Simulation summary

| Formula | Space group | Functional | Theoretical onset above band gap [eV] | Onset of direct absorption at 10 per μm [eV] | Direct absorption at 589 nm [per μm] | Efficiency of an ideal solar cell 0.5 μm thick by direct absorption [%] |
|---|---|---|---|---|---|---|
| tetragonal ordered CsSrSb0.5P0.5 | P4mm | r2SCAN+rVV10 shifted to the HSE06 gap | 0.15 | 2.52 | 0.67 | 18.3 |
| monoclinic K3AgF7 | Cm | r2SCAN shifted to the HSE06 gap | 0.13 | 2.23 | 0.76 | 13.3 |